Within HSE, S on O's site next to S on O's site in monoclinic HfO2 (space group P21/c) (in its lowest form at each charge) (remark: not checked against measurements) is found to have a ΔE^f (q = 0, hydrostatic, ΔV/V0 = -1.5%) of 142 meV, a ΔE^f (q = 0, hydrostatic, ΔV/V0 = +1.5%) of -168 meV, a change in defect formation energy at -2% biaxial strain in the (001) plane for charge state 0 of 1051 meV, a change in defect formation energy at +2% biaxial strain in the (001) plane for charge state 0 of -977 meV, a change in defect formation energy at -1% strain under uniaxial stress along [100], charge state 0 of 28 meV and a change in defect formation energy at +1% strain under uniaxial stress along [100], charge state 0 of -47 meV.